1. Cu$_2$Pd$_4$Ca$_3$SrGe$_6$ (Cm): r2SCAN+D3(BJ) (remark: doubtful: it includes the strain energy of another functional's geometry) alloy formation enthalpy from the Amm2 parent compounds Ca$_2$Pd$_2$CuGe$_3$ and Sr$_2$Pd$_2$CuGe$_3$ 3.193 meV atom⁻¹